{"formula": "Sn2Se3S", "case": "sheet", "xc": "PET-OMAD-S (machine-learned potential)", "remark": "doubtful: the cell and its end members may not have kept one structure", "mixing enthalpy ΔH_mix with respect to SnS2 and SnSe2 in the same 2D structure [meV per atom]": 4.749}